At the HISS+SOC level, CsMgTlCl6(11-20) surface in P312, No. 149 (9.9 Å thick film) shows a calculated Eg (direct) of 3.764 eV.
According to DFT (PBEsol), ZrAg3S4 in P-43m, No. 215 has a N(E) within ~0.4 eV of EF of 0.715 states/eV per atom.
At the HSE06 hybrid DFT level, the (100) surface of Ta2VO6 in P42/mnm (9.5 Å film) (remark: not the ground state) shows a maximum local spin moment of 2.595 μ_B.
At the PET-OMat-S (machine-learned potential) level, Al4InP2Sb3 in Imm2 shows a Voigt–Reuss–Hill shear modulus of 30.86 GPa, an aggregate Young's modulus Y (VRH) of 78.18 GPa, a Γ-point frequency of the computational cell's topmost phonon branch of 404.1 1/cm, an E_mix (ref. In5P2Sb3 and Al5P2Sb3, both Imm2) of 13.22 meV atom⁻¹, an isotropic Poisson ratio (VRH) of 0.267 and an empirical-model Hv of 4.660 GPa.
At the DFT (PBEsol) level, a neutral Ta vacancy (site 1 of 2) in Ta4VMoC4 in P-1, No. 2 (supercell size: 30 atoms, reference: pure elements) shows a formation enthalpy of 3.82 eV.
According to HSE06 hybrid DFT, MgZnTe2(100) surface in Pnma, No. 62 (11.2 Å thick film) has a surface energy per unit area of 0.26 J/m^2.
According to r2SCAN meta-GGA, a Tl atom occupying an In lattice site in TaRu2In in P4/mmm, No. 123 (1 in every 8 substituted) has an a-axis lattice constant of 3.186 angstrom, a cell length c of 6.362 angstrom, an average distance from the dopant site to its 14 nearest neighbors of 2.991 angstrom and a relative change in volume per atom of 0.380 %.
According to PET-MAD-S 1.6 (machine-learned potential), Li2Al2Se3S in C2, No. 5 has a Voigt–Reuss–Hill shear modulus of 21.00 GPa, an aggregate Young's modulus Y (VRH) of 53.74 GPa, a Γ-point frequency of the computational cell's topmost phonon branch of 414.8 1/cm, an E_mix (ref. LiAlS2 and LiAlSe2, both I-42d) of 2.959 meV atom⁻¹, an isotropic Poisson ratio (VRH) of 0.280 and an isotropic aggregate VP of 4.684 km/s.
At the HSE06 hybrid DFT level, ScFe2SnO6 in R3 shows a N(E) within ~0.4 eV of EF of 0.026 states/eV per atom, a spin polarisation of the electronic states near the Fermi level of -16.83 % and a maximum local spin moment of 4.111 μ_B.
At the r2SCAN+rVV10 level, Pt2Pd8Sn(001) surface in C2/m, No. 12 (5.9 Å thick film) shows a N(E) within ~0.2 eV of EF of 1.250 states/eV per atom.
At the r2SCAN meta-GGA level, WCoPt2 in I4/mmm, No. 139 shows an a-axis lattice constant of 3.800 angstrom and a cell length c of 7.863 angstrom.
At the DFT (PBEsol) level, Er4Co4B3C in Fmmm, No. 69 shows a N(E) within ~0.4 eV of EF of 1.965 states/eV per atom, a spin polarisation of the electronic states near the Fermi level of -65.82 % and a maximum local spin moment of 2.663 μ_B.